r2SCAN gives tetragonal NaMn2SbTe (I4mm) a maximum local magnetic moment of 4.16 μ_B, a magnetization of 0.00 T and an energy gain of the FM state over the most stable alternative spin configuration of -350 meV per magnetic atom.
HSE06 predicts that Li7B4AsO12 (P2) has a calculated bandgap energy of 4.35 eV.
PBE gives orthorhombic KB5C (Ima2) a V/N of 10.1 Å^3/atom.
PBE gives orthorhombic LaCuZn (Pnma) a crystallographic density Dx of 6.96 g/cm3, a formation energy with respect to competing phases of 2 meV atom⁻¹, a crystal binding energy relative to isolated atoms of 3.25 eV atom⁻¹ and a D(EF) of 0.64 per eV per atom.